Computed values

Crystal & Space group & Method & Theoretical density [g cm⁻³] & Energy above the convex hull of competing phases [meV atom⁻¹] & experimental value \\
\hline
vanadium oxide (VO) & P4$_2$/mmc, #131 & r2SCAN+U & 4.59 & 358 & VO (rock-salt, Fm-3m): density = 5.758 g/cm³ (287 K) \\